Calculations on rutile TiO2 with 2 Ti replaced by Al and 1 oxygen vacancy in a supercell of 8 formula units (lowest arrangement found, (110) film strained 50% of the way to the lattice of MoO2, space group Cm) with PBEsol (remark: not checked against measurements; the film keeps a shear from its dopants' order) yield a basal-parameter misfit strain imposed on the film plane (+ tensile, − compressive) of 3.27 % and a c-parameter misfit strain imposed on the film plane (+ tensile, − compressive) of -2.96 %. With PBEsol, we obtain for rutile TiO2 with 2 Ti replaced by Ga and 1 oxygen vacancy in a supercell of 8 formula units (lowest-energy configuration found, (110) film coherently strained to MoO2, space group P1) (remark: not checked against measurements; for one orientation of the dopants; the film keeps a shear from its dopants' order) a basal-parameter misfit strain imposed on the film plane (+ tensile, − compressive) of 5.48 % and a c-parameter misfit strain imposed on the film plane (+ tensile, − compressive) of -6.56 %. Calculations on rutile TiO2 with 2 Ti replaced by Ga and 1 oxygen vacancy in a supercell of 8 formula units (lowest-energy configuration found, (101) film coherently strained to SnO2, space group P1) with LDA (remark: not checked against measurements; for one orientation of the dopants; the film keeps a shear from its dopants' order) yield a basal-parameter misfit strain imposed on the film plane (+ tensile, − compressive) of 3.85 % and a c-parameter misfit strain imposed on the film plane (+ tensile, − compressive) of 8.36 %.